HfTi2VS8 (space group P2) by AM05 (remark: doubtful: it includes the strain energy of another functional's geometry) → formation energy per atom -1.01 eV/atom
GaAlO₃ (space group R3c) by DFT-PBEsol → V/N 9.1 A^3/atom
SrSc₂NbO₆ (space group R32) by PET-OMat-S (machine-learned potential) → V/N 13.2 A^3/atom
Hf₄ZnSi (space group I422), -2% uniaxial strain parallel to [110] by DFT-PBE → V/N 19.0 A^3/atom
AuInSn2 (space group P-3m1) by PET-MAD-S 1.6 (machine-learned potential) → formation energy per atom -0.05 eV/atom
cubic RbCdF₃ (space group Pm-3m) by DFT-PBE → electron effective mass 0.43 mₑ
Sc₂GaIn₃N₆ (space group Cm) by DFT-PBEsol → average distance from the In site to its 6 nearest neighbors 2.293 angstrom
Lu₂Sc₂InGa₂N₇ (space group Imm2) by LAK (remark: doubtful: it includes the strain energy of another functional's geometry) → formation energy per atom -1.13 eV/atom